Simulation summary

1. InCoO2 in P41212, #92: PBE+U theoretical gap between filled and empty bands at the mesh's k-points, which can be wider than the band gap (0 if under 0.1 eV) 0.00 eV
2. Mn3CoTi2O8 in I212121, #24: PBE+U theoretical gap between filled and empty bands at the mesh's k-points, which can be wider than the band gap (0 if under 0.1 eV) 1.56 eV
3. Cd2FeNi3O8 in R-3m, #166: r2SCAN theoretical gap between filled and empty bands at the mesh's k-points, which can be wider than the band gap (0 if under 0.1 eV) 0.00 eV
4. Ca2NiMoO6 in Fm-3m: r2SCAN theoretical gap between filled and empty bands at the mesh's k-points, which can be wider than the band gap (0 if under 0.1 eV) 2.06 eV